Sc$_2$InN (P6$_3$/mmc) | DFT-r2SCAN | minimum scandium–nitrogen bond distance d$_{min}$ 2.23 Å | minimum scandium–indium bond distance d$_{min}$ 3.14 Å